First-principles data

Zn5Co5Y2 in Pmmm, no. 47
functional: r²SCAN
nearest-neighbour Co–Co distance: 2.47 Å
shortest Co–Zn bond length: 2.48 Å
nearest-neighbour Zn–Zn distance: 2.59 Å
shortest Y–Zn bond length: 2.85 Å

Ba2Pd6GaAs in R-3m
functional: r²SCAN
shortest Pd–As bond length: 2.45 Å
shortest Pd–Ga bond length: 2.50 Å
shortest Ba–Pd bond length: 3.29 Å

Cr2InRbO8 in C2/m, no. 12
functional: r²SCAN
shortest Cr–O bond length: 1.60 Å
shortest In–O bond length: 2.14 Å
shortest Rb–O bond length: 2.93 Å

TaNbRhIr in I-4m2
functional: r²SCAN
shortest Nb–Rh bond length: 2.79 Å
shortest Ta–Ir bond length: 2.79 Å
shortest Ta–Rh bond length: 2.79 Å

C13H14N2O3S in P-1, no. 2
functional: r2SCAN+rVV10
shortest H–O bond length: 0.99 Å
shortest H–N bond length: 1.02 Å
shortest C–H bond length: 1.08 Å
shortest C–O bond length: 1.23 Å
shortest C–N bond length: 1.33 Å
nearest-neighbour C–C distance: 1.36 Å

SnSc3 in Pm-3m, no. 221
functional: r²SCAN
nearest-neighbour Sc–Sc distance: 3.19 Å
shortest Sc–Sn bond length: 3.19 Å

YPSe in P2_1/m, no. 11
functional: r²SCAN
nearest-neighbour P–P distance: 2.36 Å
shortest Y–Se bond length: 2.85 Å

Ga4RhNi3Ca2 in P-4m2, no. 115
functional: r²SCAN
shortest Ni–Ga bond length: 2.37 Å
shortest Rh–Ga bond length: 2.43 Å
shortest Ca–Ga bond length: 3.14 Å

Au5Pd4 in I4/mmm, no. 139
functional: r²SCAN
shortest Pd–Au bond length: 2.82 Å
nearest-neighbour Au–Au distance: 2.83 Å

Ga3NiY2 in Pmm2, no. 25
functional: r²SCAN
shortest Ni–Ga bond length: 2.42 Å
nearest-neighbour Ga–Ga distance: 2.53 Å
shortest Y–Ga bond length: 2.96 Å
shortest Y–Ni bond length: 2.96 Å

Sc3TlB in Pm-3m
functional: r²SCAN
shortest Sc–B bond length: 2.34 Å
shortest Sc–Tl bond length: 3.31 Å

Sc8Si3Te4S in R-3m, no. 166
functional: r²SCAN
shortest Sc–Si bond length: 2.68 Å
shortest Sc–S bond length: 2.72 Å
shortest Sc–Te bond length: 2.96 Å

Pu(SeO3)2 in P21/c
functional: r²SCAN
shortest Se–O bond length: 1.68 Å
shortest Pu–O bond length: 2.23 Å

WTiMgO6 in P-31c, no. 163
functional: r²SCAN
shortest W–O bond length: 1.92 Å
shortest Ti–O bond length: 1.95 Å
shortest Mg–O bond length: 2.15 Å

NbRbH2Cl8 in P-1, no. 2
functional: r2SCAN+rVV10
shortest H–Cl bond length: 1.31 Å
shortest Nb–Cl bond length: 2.36 Å
shortest Rb–Cl bond length: 3.30 Å

Zr3CdH in Pm-3m
functional: r²SCAN
shortest Zr–H bond length: 2.24 Å
shortest Zr–Cd bond length: 3.16 Å

Re3HS4 in C2/m, no. 12
functional: r²SCAN
shortest Re–H bond length: 1.79 Å
shortest Re–S bond length: 2.39 Å

BaSrCa2Te4 in P2/m
functional: r2SCAN+rVV10
shortest Ca–Te bond length: 3.19 Å
shortest Sr–Te bond length: 3.36 Å
shortest Ba–Te bond length: 3.41 Å

Sr9In3N2 in P-3m1
functional: r²SCAN
shortest Sr–N bond length: 2.49 Å
shortest Sr–In bond length: 3.77 Å

Ni8Ge2As in C2/m, no. 12
functional: r²SCAN
shortest Ni–As bond length: 2.32 Å
shortest Ni–Ge bond length: 2.32 Å

CoNa3H6 in Pnma, no. 62
functional: r²SCAN
shortest Co–H bond length: 1.52 Å
shortest Na–H bond length: 2.12 Å

InMnCsI4 in P2_1/m, no. 11
functional: r2SCAN+U+rVV10
shortest Mn–I bond length: 2.68 Å
shortest In–I bond length: 3.39 Å
shortest Cs–I bond length: 3.75 Å

Zr4C3Sb in P6_3/mmc, no. 194
functional: r²SCAN
shortest Zr–C bond length: 2.27 Å
shortest Zr–Sb bond length: 3.03 Å

Ac4B4Br5 in C2/m, no. 12
functional: r2SCAN+rVV10
nearest-neighbour B–B distance: 1.61 Å
shortest Ac–B bond length: 2.75 Å
shortest Ac–Br bond length: 3.16 Å

MgPoO3 in Pnma, no. 62
functional: r²SCAN
shortest Po–O bond length: 2.05 Å
shortest Mg–O bond length: 2.07 Å

PtNi12Ge3 in P4/mmm, no. 123
functional: r²SCAN
shortest Ni–Ge bond length: 2.49 Å
nearest-neighbour Ni–Ni distance: 2.49 Å
shortest Ni–Pt bond length: 2.52 Å

Rh3RuCe2P4 in P-4m2, no. 115
functional: r²SCAN
shortest Rh–P bond length: 2.34 Å
shortest Ru–P bond length: 2.43 Å
shortest Ce–P bond length: 3.08 Å

Fe5Pr3O12 garnet
functional: r2SCAN+U
shortest Fe–O bond length: 1.88 Å
shortest Pr–O bond length: 2.45 Å

C6H6S6 in P21/c
functional: r2SCAN+rVV10
shortest C–H bond length: 1.09 Å
shortest C–S bond length: 1.73 Å

Hg3SnS2F6 in P-3m1
functional: r²SCAN
shortest Sn–F bond length: 1.98 Å
shortest Hg–S bond length: 2.38 Å

TiBrCl in Pmn21
functional: r2SCAN+U+rVV10
shortest Ti–Cl bond length: 2.56 Å
shortest Ti–Br bond length: 2.70 Å

Na2Ag2NiCl6 in C2/m
functional: r2SCAN+U+rVV10
shortest Ni–Cl bond length: 2.39 Å
shortest Ag–Cl bond length: 2.68 Å
shortest Na–Cl bond length: 2.71 Å